Task: estimate the rev-vdW-DF2 result for the transition state for diffusion of F into the Si/Ti-terminated Ti5Si3(0001) surface (2.1 F atoms/nm², between its most stable site up to 2.15 Å deep and that 2.15 to 4.3 Å deep).
Answer: height of F above the clean surface's top atoms -2.49 Å, distance from F to the nearest Ti 2.00 Å and Bader charge of F -0.85 e

Task: estimate the rev-vdW-DF2 result for F adsorbed on Mo(111) (least tightly bound of 3 adsorbed F per cell (5.8 per nm²), on its energetically most favorable site, with the others kept on the surface) (remark: metastable, as a structure with another adatom moved lies lower).
Answer: height of F above the clean surface's top atoms 1.36 Å, distance from F to the nearest Mo 2.09 Å, distance from F to the nearest other F of the layer 4.45 Å and Bader charge of F -0.71 e

Task: estimate the rev-vdW-DF2 result for subsurface interstitial F under the Si-terminated IrSi(011) surface (axes b < a < c, the most weakly bound atom of an adsorbed layer of 5.1 F atoms/nm² (4 per cell), with the others left on the surface, most stable site 2.15 to 4.3 Å deep) (remark: a whole plane shifted sideways, so it may depend on the slab's size).
Answer: height of F above the clean surface's top atoms -4.41 Å, distance from F to the nearest Si 1.71 Å, distance from F to the nearest other F of the layer 6.89 Å and Bader charge of F -0.85 e